compound  case  functional  remark  result
a free-standing (001) film of 4 cation layers cut from monoclinic (P21/c) Hf0.5Zr0.5O2  Hf and Zr in alternate planes, in-plane lattice relaxed, with areas as cut, bare  r2SCAN+rVV10  not checked against measurements; the film left that phase as it relaxed, and what it became depends on the search  interlayer spacing between cation layers 1 and 2 (numbered from the surface, averaged over both faces) 2.426 angstrom; interlayer spacing between cation layers 2 and 3 (numbered from the surface, averaged over both faces) 2.878 angstrom
free-standing cubic (P-43m) HfO2(111) slab with 8 cation layers  pristine surface, fixed symmetry  r2SCAN+rVV10  not checked against measurements; keeps its phase only while its symmetry is held  cation interlayer distance d_1,2, counted from the higher-vacuum-level face 2.873 angstrom; cation interlayer distance d_2,3, counted from the higher-vacuum-level face 2.924 angstrom; cation interlayer distance d_3,4, counted from the higher-vacuum-level face 2.920 angstrom; cation interlayer distance d_4,5, counted from the higher-vacuum-level face 2.921 angstrom; cation interlayer distance d_5,6, counted from the higher-vacuum-level face 2.921 angstrom; cation interlayer distance d_6,7, counted from the higher-vacuum-level face 2.923 angstrom
free-standing (111)-cut slab of CaF₂-type CeO2 (Fm-3m) containing 5 cation planes  nothing adsorbed on either face  r2SCAN+rVV10  not checked against measurements  interlayer spacing between cation layers 1 and 2 (numbered from the surface, averaged over both faces) 3.111 angstrom; interlayer spacing between cation layers 2 and 3 (numbered from the surface, averaged over both faces) 3.135 angstrom
unsupported w-AlN(10-10) film (P6_3mc, 5 cation layers)  nothing adsorbed on either face  r2SCAN+rVV10  not checked against measurements  interlayer spacing between cation layers 1 and 2 (numbered from the surface, averaged over both faces) 2.627 angstrom; interlayer spacing between cation layers 2 and 3 (numbered from the surface, averaged over both faces) 2.658 angstrom